Simulation summary

## t-HfO2:Nd (P42/nmc) with 6.25% Nd on the cation sublattice and 1.56% charge-compensating V_O on the O sublattice, clamped to the polar phase's (111) plane at 0% biaxial strain, in its own lowest orientation, one quasi-random Hf30Nd2O63 cell
r2SCAN+rVV10 results
remark: the tetragonal cell is distorted, and is tetragonal only on average
mean in-plane stress (positive if tensile): 0.0 GPa